According to LDA, Pd7Pb (Fm-3m, No. 225) (pressure: 2 GPa) has a density of states within about 0.2 eV of the Fermi energy of 1.302 states/eV per atom.

According to mBEEF, Ti3Ni2Zn (P4/mmm) has a density of states within about 0.2 eV of the Fermi energy of 1.242 states/eV per atom.